DFT results

| Formula | Space group | System | Functional | Maximum n-type power factor at 600 K (τ = 10 fs) [μW/(cm K²)] | Maximum p-type power factor at 600 K (τ = 10 fs) [μW/(cm K²)] |
|---|---|---|---|---|---|
| α-PdCl2 | - | temperature: 600, doping: 21 | a relaxation time of 10 fs in r2SCAN with spin-orbit coupling | 81.4 | 14.9 |
| HfMgCu2Se4 | Pm | temperature: 600, doping: 20 | a relaxation time of 10 fs in r2SCAN with spin-orbit coupling | 35.5 | 23.9 |